Simulation summary

Ir2Ni(001) surface in #71, 11.7 Å thin film by LDA (VWN) (remark: doubtful: it includes the strain energy of another functional's geometry) → surface energy per unit area 4.02 J/m2
PdNi6(11-20) surface in #166, 3.8 Å thin film by r2SCAN → surface energy per unit area 2.19 J/m2
MgCd2Te3(110) surface in #36, 4.5 Å thin film by PBEsol → surface energy per unit area 0.25 J/m2
Y2ScN3(11-20) surface in #164, 6.7 Å thin film by SOGGA (remark: doubtful: it includes the strain energy of another functional's geometry) → surface energy per unit area 2.22 J/m2